Computed values

* CdZnTe2 [P-4m2], +1% uniaxial strain along [110]: GGA-PBEsol electron effective mass m* 0.07 m0
* Ba2In2O5 [C2/m]: r²SCAN (remark: doubtful) hole effective mass (harmonic mean over directions) 1.527 m0
* monoclinic C4HN5 [P21/c], biaxially strained by +2.4% in the (010) plane: rVV10 (remark: doubtful) hole effective mass (harmonic mean over directions) 6.667 m0
* monoclinic In3Al3As4P2 [Cm]: r²SCAN mean atomic volume 24.6 Å³/atom
* hexagonal WTe2 [P63mc]: SCAN (remark: doubtful: it includes the strain energy of another functional's geometry) ΔHf 0.18 eV atom⁻¹; vs observed: WTe2 (Pmn21): formation enthalpy = -38 kJ/mol, or -0.131 eV/atom (single crystal, 298.15 K, fluorine combustion calorimetry)
* tetragonal Ce2Ni4InSi3 [P-4m2]: GGA-PBEsol computed VBM–CBM gap 0.00 eV
* LiCa4TaNb2O12 [I4/mmm]: MACE-MPA-0 (machine-learned potential) mean atomic volume 12.9 Å³/atom
* monoclinic Mg2TaN3 [C2/c]: DFT-LDA electron effective mass m* 0.57 m0
* tetragonal YbAsO4 [I41/amd], uniaxially strained by -1.5% along [001]: r²SCAN electron effective mass m* 0.44 m0
* orthorhombic PbZrO3 [Amm2], sheared by +4.5% between the [100] and [010] axes: HSE computed VBM–CBM gap 3.62 eV
* monoclinic CoNi4Si10 [C2/m], uniaxially strained by -3% along [001]: GGA-PBEsol N(E) within ~0.4 eV of EF 0.237 states/eV per atom, ΔE vs. the undeformed cell 10.10 meV atom⁻¹, uniaxial tensile stress (negative in compression) -8.251 GPa
* cubic WRhCoCu [F-43m]: r²SCAN-L mean atomic volume 13.2 Å³/atom